Computed values

Task: estimate the the study of doping limits (r2SCAN, against HSE06's band edges) result for AlIn7Sb8 (F-43m).
Answer: depth of the n-type pinning level below the bottom of the conduction band -0.71 eV